Calculations on a W atom (bonded to 1 H at 1.76 Å and 10 W at 2.62 to 3.21 Å; bonded to the added H; in the electrode's outer plane) at H on O's site (1.5 Å into the amorphous Al2O3 from the electrode's outer plane) in a stack of a-Al2O3 between two W(110) contacts (6.2 extra O/nm²) with LAK ΔSCF on r²SCAN geometries (remark: atoms' shifts narrowly missed their lab check; one small model of the interface; the stack has a lower, rebuilt form; includes a wider rearrangement of the stack; atoms move off their sites) yield a core-level W 4f binding-energy shift (relative to the same atom without the defect) of -0.53 eV.
With r²SCAN ΔSCF, we obtain for C on O's site next to W on In's site in bixbyite In2O3 (Ia-3) (charge +3, on the In site with 6 O at 2.13 to 2.23 Å, atom: W with 1 C at 1.90 Å and 5 O at 1.95 to 2.04 Å, part of the defect) (remark: such values missed their lab check, which had only other elements) a core-level W 4f binding-energy shift (relative to W on In's site at charge +3) of -1.31 eV, an initial-state part of the W 4f shift (relative to W on In's site at charge +3) of -1.18 eV and a final-state (screening) part of the W 4f shift (relative to W on In's site at charge +3) of -0.13 eV.
Calculations on a W atom (bonded to 1 H at 1.84 Å and 10 W at 2.65 to 3.18 Å; bonded to the added H; 2.1 Å into the electrode from the electrode's outer plane) at interstitial H (3.3 Å into the electrode from the electrode's outer plane) in a stack of metal-insulator-metal stack (monoclinic HfO2(010), W(110) electrodes, O excess of 5.6 atoms/nm²) with LAK ΔSCF on r²SCAN geometries (remark: atoms' shifts narrowly missed their lab check; one small model of the interface) yield a core-level W 4f binding-energy shift (relative to the same atom without the defect) of 0.13 eV.